Calculated properties

[HSE06 hybrid DFT] Si dangling bond backed by N_2O, with added H, in the interface region of Si2N2O on a Si(001) substrate, 3.4 Å into the a-Si2N2O from interface 2 (remark: one site in one model; a lower structure may be missing; not checked against measurements): H binding energy (positive if bound) relative to interstitial H 4.5 Å into amorphous Si2N2O, Fermi level at mid-gap of Si = -0.63 eV, binding energy of H relative to an interstitial H 4.5 Å into the amorphous Si2N2O, EF at the conduction-band minimum of Si (positive = bound) = 0.49 eV